Calculated properties

GeSn3TeSe3 (Amm2) was studied in MS-PBEl, where its calculated band gap equals 0.00 eV.
bismuth monotelluride (F-43m) was studied in HSE, where its calculated band gap equals 0.00 eV.
Sn₄Se₅ (I4/m) ([100], [001] shear strain component = +4.5%) was studied in HSE, where its calculated band gap equals 0.00 eV.
Within LDA, BeFeSi (I4mm) is found to have a calculated band gap of 0.17 eV.